[r2SCAN] amorphous InGaZnO4 generated with a cooling rate of 3 K/ps, In atom (neighbours O at 2.05, 2.06, 2.13, 2.18 and 2.30 Å; nearest metal Zn at 3.12 Å; 4.36 Å from the defect) at interstitial H (charge 0; as H on metal; nearest metals Zn at 1.8 Å, Zn at 1.9 Å, Ga at 2.5 Å, Zn at 2.8 Å and Ga at 3.2 Å) (remark: a learned potential made the glass; the structure isn't a minimum in HSE06; this form is never the stable one in HSE06): net s spin on the atom (in its PAW sphere) = -0.002 electrons, net p spin on the atom (in its PAW sphere) = 0.001 electrons, net d spin on the atom (in its PAW sphere) = 0.002 electrons
[r2SCAN] a-Ga2O3, Ga atom (neighbours O at 1.86, 1.91, 1.92, 1.92 and 2.09 Å; nearest metal Ga at 2.85 Å; 3.89 Å from the defect) at an O vacancy (charge +1; the missing O was bonded to 3 Ga; nearest metals Ga at 1.6 Å, Ga at 2.8 Å, Ga at 2.9 Å, Ga at 3.2 Å and Ga at 3.3 Å) (remark: a learned potential made the glass; this form is never the stable one in HSE06): net s spin on the atom (in its PAW sphere) = 0.001 electrons, net p spin on the atom (in its PAW sphere) = 0.000 electrons, net d spin on the atom (in its PAW sphere) = 0.000 electrons